First-principles data

vdW-DF-C09 run on Br2 Cl4 K2 Mn1(1 0 1) (I4/mmm), 11.3 Å film finished: largest local spin magnetic moment μ_spin = 2.949 μB
r2SCAN run on CeFe2P2 (I4/mmm) finished: calculated energy band gap = 0.00 eV
rVV10 run on Ta-Rh-Co compound TaRhCo₄ (F4̄3m), Ni substituting for Co, 1 in 16 (remark: doubtful) finished: net spin magnetization integrated over the cell = 21.45 μB
PBEsol run on NbNiAs (Pnma), (001) surface, 10.8 Å film finished: work function φ = 4.07 eV
N12 run on ordered In₀.₈₇₅Ga₀.₁₂₅Se (Cm), 2D form, 2 layers finished: electron effective mass m* = 0.16 m₀
LDA run on Sb2 Se1 Te2 (C2/m), 2D form, 2 layers finished: conduction band minimum below the vacuum level = 4.95 eV
mBEEF run on Cr-Ni compound CrNi₄ (I4/m), (1 0 1) surface plane, 8.7 Å film finished: work function φ = 4.65 eV
r2SCAN run on Zr-Rh-Ni-Ga compound Zr₃Rh₂NiGa₃ (P6̄2m), (101̄0) surface plane, 6.2 Å film finished: mean nearest-neighbour distance = 2.574 Å, film thickness t from the outermost nuclear positions = 4.518 Å, shortest interatomic contact = 2.453 Å
PBEsol run on FrCs₂NbO₄ (francium cesium niobium oxide) (I4̄2m) finished: calculated energy band gap = 3.28 eV
PBEsol run on Rb₂NaRuF₆ (rubidium sodium ruthenium fluoride) (Fm3̄m) finished: DOS within ~0.2 eV of EF = 0.795 states/eV per atom, spin polarisation near the Fermi level = -99.97 %, largest local spin magnetic moment μ_spin = 0.680 μB
GAM run on Nb5Cu (P4/mmm), (110) surface, 9.3 Å film (remark: doubtful: it includes the strain energy of another functional's geometry) finished: E_surf = 2.55 J/m^2
MS0 run on V-W-Sn compound V₄W₄Sn (Imm2) finished: DOS within ~0.4 eV of EF = 0.885 states/eV per atom
LDA run on LiTlZnSe₂ (lithium thallium zinc selenide) (P3m1), Sb substituting for Se (next to 1 Li and 3 Zn), 1 in 12 finished: calculated widest band gap in the vicinity of the Fermi level = 0.368 eV, calculated occupied-unoccupied gap = 0.000 eV
GFN1-xTB (tight binding) run on C5 Nb1 Si4 (I4̄m2), N substituting for C (site 2 of 3), 1 in 25 finished: DOS within ~0.4 eV of EF = 0.360 states/eV per atom
HSE06 run on ordered In₀.₅Ga₀.₅As(1 0 0) (P4̄m2), 6.2 Å film finished: E_surf = 0.62 J/m^2
PBEsol run on Cl1 F3 Pd1 Rb2(1 1 0) (Amm2), 8.9 Å film finished: valence band maximum below the vacuum level = 4.72 eV
LDA run on Sc₂InAl₃N₆ (scandium indium aluminum nitride) (P3̄m1), Ge substituting for Al (site 2 of 2), 1 in 12 (remark: doubtful: it includes the strain energy of another functional's geometry) finished: substitution energy E_sub = 3.58 eV
r2SCAN run on Sc4TiN4 (I4/m), (100) surface, 10.4 Å film finished: work function φ = 2.33 eV
vdW-DF-cx run on α-PbO2-type SnO2 (Pbcn), (110) surface, 11.0 Å film finished: conduction band minimum below the vacuum level = 5.99 eV [lab value: SnO2 (phase not stated): electron affinity = 4.3 eV (conduction band minimum relative to vacuum)]
r2SCAN run on Y₆TaO₁₂ (yttrium tantalum oxide) (R3̄) finished: length of lattice vector a = 9.787 Å, c lattice constant = 9.303 Å
PET-OMat-S (machine-learned potential) run on Co-Pt compound CoPt₃ (P4/mmm), (1 1 0) surface plane, 7.7 Å film finished: E_surf = 2.07 J/m^2
PBEsol run on Ca-Cu-Sn compound CaCuSn (Pnma), In substituting for Sn, 1 in 8 finished: DOS within ~0.4 eV of EF = 0.427 states/eV per atom
r²SCAN+rVV10 run on BaCo₃NiO₈ (barium cobalt nickel oxide) (R3̄m), Cu substituting for Ni, 1 in 4 finished: calculated widest band gap in the vicinity of the Fermi level = 0.220 eV
HSE06 run on Nb-V-W compound Nb₂V₃W₃ (Cmmm) finished: cell volume per atom = 15.3 Å³ per atom
vdW-DF-C09 run on Zr-Ir-In compound ZrIr₂In (I4/mmm), (1 0 0) surface plane, 8.6 Å film finished: DOS within ~0.2 eV of EF = 0.466 states/eV per atom
HSE06 run on Mo2 S1 Se2 Te1 (P6̄m2), neutral Mo-on-Se antisite (site 1 of 2), 36-atom cell (remark: doubtful: the run may have ended in a false, metastable or unconverged electronic or spin state) finished: calculated occupied-unoccupied gap = 0.000 eV, net spin magnetization integrated over the cell = 0.500 μB, largest local spin magnetic moment μ_spin = 0.204 μB
r2SCAN run on Sr-Ag-In-Ga compound SrAg₂InGa (Imm2), (0 1 0) surface plane, 6.7 Å film finished: work function φ = 3.77 eV
PBEsol run on ordered CdS₀.₅Se₀.₅ (Pmm2), neutral vacancy on the Cd sublattice (site 2 of 6), 32-atom cell, from the pure elements finished: ΔEf = 3.81 eV
r²SCAN-L run on Y4Hf3O12 (P-1) (remark: doubtful) finished: electron effective mass m* = 1.55 m₀
LDA run on Cs₂AgF₅ (cesium silver fluoride) (P4/mmm) (remark: doubtful: it includes the strain energy of another functional's geometry) finished: formation energy = -2.13 eV/atom
HSE06 run on CaNiN (calcium nickel nitride) (P4₂/mmc), C substituting for N, 1 in 8 finished: DOS within ~0.4 eV of EF = 0.337 states/eV per atom
PET-OMAD-S (machine-learned potential) run on Cl2 H1 Rb3 (P3̄m1) finished: c44 = 11.40 GPa, Voigt-Reuss-Hill Poisson ratio ν_VRH = 0.258, polycrystalline P-wave velocity = 2.974 km/s, transverse wave speed cT in a polycrystalline solid = 1.699 km/s, elastic-constant Debye temperature TD = 176.4 K